- C2H6 on Si-terminated TiSi(210) (b < c < a setting): RPBE//rev-vdW-DF2 (remark: the same calculation in rev-vdW-DF2 missed its lab check) adsorbate binding energy (negative = attractive) 0.12 eV, formation energy relative to CH4(g) and H2(g) 0.95 eV
- EtOH adsorbed on α-cristobalite SiO2(101) with 2.4 OSiMe3 and 2.4 OH per nm², molecular adsorbate, areal density 0.61 nm⁻²: ωB97M-V//r2SCAN+rVV10 (remark: not checked against measurements; one of several forms of this termination) electronic adsorption energy ΔE_ads, exothermic negative -0.81 eV
- acetylacetone (enol) adsorbed on Si(100)-(2×1), with one OH and one H on each dimer, and every OH on the same side of the row, molecular adsorbate, areal density 0.85 nm⁻²: rev-vdW-DF2//r2SCAN+rVV10 (remark: not checked against measurements; at best metastable, as a reacted form is lower in r2SCAN+rVV10) electronic adsorption energy ΔE_ads, exothermic negative -0.65 eV
- O2 on the unpassivated (10-10) face of wurtzite ZnO, molecular adsorbate, areal density 0.75 nm⁻²: rev-vdW-DF2//r2SCAN+rVV10 (remark: not checked against measurements) electronic adsorption energy ΔE_ads, exothermic negative -0.16 eV
- adsorbed SiH3(NiPr2) on hydroxylated alpha-Al2O3(0001), 15.3 bridging OH/nm², molecular adsorbate, areal density 0.73 nm⁻²: r2SCAN+rVV10 (remark: not checked against measurements) electronic adsorption energy ΔE_ads, exothermic negative -0.68 eV
- CO adsorbed on Ir(111) with a precoverage of 3.9 CH nm⁻², slab area 1.03 × 10⁻¹⁴ cm² per cell: rev-vdW-DF2 (remark: this method missed its lab check on clean surfaces) adsorbate binding energy (negative = attractive) -2.01 eV, change in E_ads with respect to the pristine surface (positive = less strongly bound) 0.17 eV
- Mo(111) with adsorbed SiH3F: rev-vdW-DF2 (remark: this method missed its lab check; some starts fell apart, so it may be short-lived) adsorbate binding energy (negative = attractive) -1.48 eV, formation energy E_f with respect to gaseous HF, SiH4 and H2 -2.58 eV
- Si2Cl6 adsorbed on a bare MgO(100) slab, molecular adsorbate, areal density 0.71 nm⁻²: r2SCAN+rVV10 (remark: not checked against measurements; a bond of the surface opens) electronic adsorption energy ΔE_ads, exothermic negative -1.79 eV
- NH2 adsorbed on clean cubic TaN(100) (distorted), molecular adsorbate, areal density 0.65 nm⁻²: vdW-DF2 (remark: the same calculation in r2SCAN+rVV10 missed its lab check; the clean slab has a lower form in this method; the thin slab distorts; the surface is metastable, as it has a lower form) electronic adsorption energy ΔE_ads, exothermic negative -3.38 eV
- CH2NH on the silicon-terminated (021) surface of C49-phase TiSi2 (lattice parameters a < c < b): RPBE//rev-vdW-DF2 (remark: the same calculation in rev-vdW-DF2 missed its lab check; the surface itself rearranges) adsorbate binding energy (negative = attractive) -1.09 eV, formation energy E_f with respect to gaseous CH4, NH3 and H2 1.36 eV
- SiHCl3 adsorbed on Ni/Si-terminated NiSi(111): r2SCAN+rVV10//rev-vdW-DF2 (remark: the same calculation in rev-vdW-DF2 missed its lab check) adsorbate binding energy (negative = attractive) -0.42 eV, formation energy E_f with respect to gaseous HCl, SiH4 and H2 -2.96 eV
- SF6 adsorbed on bare NiAl(110), coverage 1.08 per nm², intact: rev-vdW-DF2 (remark: the same calculation in r2SCAN+rVV10 missed its lab check; at best metastable, as a reacted form is lower in r2SCAN+rVV10) electronic adsorption energy ΔE_ads, exothermic negative -0.18 eV
- ClF3 on the bare In2O3(111) surface, bixbyite structure, molecular adsorbate, areal density 0.56 nm⁻²: HSE06-D3//r2SCAN+rVV10 (remark: not checked against measurements; partly dissociated, with a bond stretched by over 18%; at best metastable, as a reacted form is lower in r2SCAN+rVV10) electronic adsorption energy ΔE_ads, exothermic negative -1.41 eV
- Br(ads) as an atomic adsorbate on Al-terminated Al3Ti(110): optB88-vdW//rev-vdW-DF2 (remark: the same calculation in rev-vdW-DF2 missed its lab check) adsorbate binding energy (negative = attractive) -3.23 eV, formation energy relative to HBr(g) and H2(g) -1.61 eV
- hexafluoroacetylacetone (enol) adsorbed on TiN(111), with a full layer of O in the places of the next N, and H on one O in three, molecular adsorbate, areal density 1.08 nm⁻²: vdW-DF2 (remark: not checked against measurements; an idealized termination; a bond of the surface opens) electronic adsorption energy ΔE_ads, exothermic negative -1.55 eV
- RuO4 adsorbed on hydroxylated monoclinic HfO2(-111), with 2.3 terminal OH and 2.3 bridging OH per nm², coverage 0.76 per nm², intact: rev-vdW-DF2//r2SCAN+rVV10 (remark: not checked against measurements) electronic adsorption energy ΔE_ads, exothermic negative -1.07 eV